Bi9I2 (space group P21/m), r2SCAN structure, axes b < a < c | HSE06 hybrid DFT (remark: without dispersion, so weakly bound layers or chains may lie too far apart) | mean Fermi velocity 5.41 ×10⁵ m/s
gas-phase dissociative electron attachment e⁻ + GeH3(NHtBu) → GeH2(NHtBu) + H⁻ | B2GP-PLYP-D3(BJ)//ωB97X-D3(BJ) (remark: not checked against measurements) | thermochemical threshold energy at 0 K 2.82 eV
reaction SiF* + H* → HF* + Si* on Si-terminated C54-TiSi2(111) | RPBE//rev-vdW-DF2 (remark: not checked against measurements; the surface itself rearranges) | reaction energy (each species adsorbed separately) 1.02 eV
reaction Ni(CO)4* → Ni(CO)3* + CO* on Al/Ni-terminated NiAl(110) precovered with 5.3 CH3 per nm², 0.94 nm² cell | r2SCAN+rVV10//rev-vdW-DF2 (remark: the same calculation in rev-vdW-DF2 missed its lab check on clean surfaces' barriers; the layer rearranges into a lower form than its reference; counts from the reactant's rearranged layer; the top may be too high, as its layer is in a higher form than the reactant's; the top lies below the separated reactants or products) | activation barrier from the adsorbed reactant -0.03 eV
NiSi (space group Pnma), Co migration by the vacancy mechanism, on Si's site, paired with a vacancy of Si, axes b < a < c | r2SCAN meta-GGA (remark: this method missed its lab check; an upper bound) | activation energy of diffusion at a fixed vacancy concentration 1.16 eV
gas-phase fragmentation of the rearranged CoOCl2⁺ cation to O⁺ and neutral CoCl2 | ωB97M-V//ωB97X-D3(BJ) (remark: not checked against measurements; unsure, as CCSD(T) disagrees) | dissociation energy at 0 K 4.70 eV
Al replacing Si at the coincidence-lattice interface between Ti(0001) and Si-terminated CoSi2(111), most stable site, one solute atom per 0.86 nm², matched at 7:12 surface cells, rotated by 10.9°, Ti strained by -2.2% and -2.2% | r2SCAN meta-GGA (remark: an idealized interface, with no sites tried inside the Ti; the partner has distorted; the host has moments that may be an artifact; the interface was relaxed in a higher electronic state) | shortest Al-Co distance from the solute 2.34 Å | shortest Al-Si distance from the solute 2.54 Å | Bader charge of the Al solute 2.23 e | Voronoi volume of the Al solute 13.7 Å³
GaAs (gallium arsenide), hydrogen–nitrogen complex (H_i–N_As), charge +1, C3v symmetry, atom: the defect's H, with 1 N as neighbours | r2SCAN meta-GGA | on-site force constant (stiffest axis, with all other atoms held) 38.2 eV/Å² | on-site force constant (middle axis, with all other atoms held) 2.66 eV/Å² | on-site force constant (softest axis, with all other atoms held) 2.66 eV/Å² | harmonic zero-point energy with H less that with D 86 meV